orthorhombic ordered Al$_{0.4}$In$_{0.6}$N [#44] / PET-OMAD-S (machine-learned potential) / Debye characteristic temperature from elastic data: 480.7 K
monoclinic InAl$_2$P$_2$Bi [#8] / DFT-r2SCAN / Debye characteristic temperature from elastic data: 311.1 K
tetragonal ZnAuPd [#107] / DFT-HSE06 / Debye characteristic temperature from elastic data: 206.5 K
KLiTe [P63/mmc] / DFT (LDA) / Debye characteristic temperature from elastic data: 233.8 K
trigonal SnGaO$_3$ [#162] / DFT-PBEsol / Debye characteristic temperature from elastic data: 390.9 K
HfZrAuAg [P4mm] / DFT-PBEsol / Debye characteristic temperature from elastic data: 275.7 K
tetragonal InCuPd$_2$ [#139] / DFT-PBEsol / Debye characteristic temperature from elastic data: 301.0 K
tetragonal ordered WGe$_{0.5}$Si$_{1.5}$ [#99] / DFT-HSE06 / Debye characteristic temperature from elastic data: 600.6 K
B5Al3P5As3 [P3m1] / DFT-PBEsol / Debye characteristic temperature from elastic data: 590.7 K
Ba4CaSe5 [I4/mmm] / DFT-PBEsol / Debye characteristic temperature from elastic data: 226.1 K
monoclinic Bi$_2$Te$_2$O$_7$ [#12] / DFT-PBEsol / Debye characteristic temperature from elastic data: 230.9 K
tetragonal CuPd$_2$Sc [#123] / DFT-r2SCAN / Debye characteristic temperature from elastic data: 349.6 K
orthorhombic Ni$_5$Mo [#65] / DFT-PBEsol / Debye characteristic temperature from elastic data: 495.2 K
triclinic Al$_7$Ru [#2] / DFT-PBEsol / Debye characteristic temperature from elastic data: 447.1 K
tetragonal AgCaPO$_4$ [#82] / DFT-r2SCAN / Debye characteristic temperature from elastic data: 184.0 K
BaSrCa2P2O [I4mm] / DFT-PBEsol / Debye characteristic temperature from elastic data: 362.4 K
trigonal ordered Rb$_{0.5}$Na$_{0.5}$ZnP [#164] / DFT-PBEsol / Debye characteristic temperature from elastic data: 328.1 K
MgZn2Se3 [I-4m2] / optPBE-vdW / Debye characteristic temperature from elastic data: 255.4 K
monoclinic HgCu$_2$SiSTe$_3$ [#8] / DFT-PBEsol / Debye characteristic temperature from elastic data: 220.1 K
tetragonal ordered Cs$_{0.5}$Rb$_{0.5}$LiSe [#99] / DFT-HSE06 / Debye characteristic temperature from elastic data: 192.8 K
hexagonal Cu$_2$Sr [#191] / DFT-PBEsol / Debye characteristic temperature from elastic data: 251.8 K
monoclinic AlIn$_2$As$_2$Sb [#8] / DFT-PBEsol / Debye characteristic temperature from elastic data: 249.8 K
monoclinic GaBAsSb [#9] / PET-OMAD-S (machine-learned potential) / Debye characteristic temperature from elastic data: 362.4 K
tetragonal AgNa$_2$PO$_4$ [#121] / DFT-PBEsol / Debye characteristic temperature from elastic data: 332.7 K
orthorhombic Mo$_2$NbHfC$_4$ [#25] / DFT-PBEsol / Debye characteristic temperature from elastic data: 637.9 K
tetragonal AlBaSr$_2$ [#99] / DFT-HSE06 / Debye characteristic temperature from elastic data: 175.4 K
monoclinic ordered Cs$_{1.5}$Rb$_{0.5}$AuP [#6] / DFT-PBEsol / Debye characteristic temperature from elastic data: 112.3 K
orthorhombic InCu$_2$Sr$_2$ [#71] / DFT-PBEsol / Debye characteristic temperature from elastic data: 220.4 K
tetragonal ordered Ba$_{0.25}$Ca$_{0.75}$S [#123] / DFT (LDA) / Debye characteristic temperature from elastic data: 379.9 K
tetragonal ordered W$_{0.5}$Mo$_{0.5}$Pt [#123] / DFT-PBEsol / Debye characteristic temperature from elastic data: 396.0 K
hexagonal PdIr [#187] / HSE12 / Debye characteristic temperature from elastic data: 234.5 K
orthorhombic BiAgSCl$_2$ [#63] / DFT-r2SCAN / Debye characteristic temperature from elastic data: 198.7 K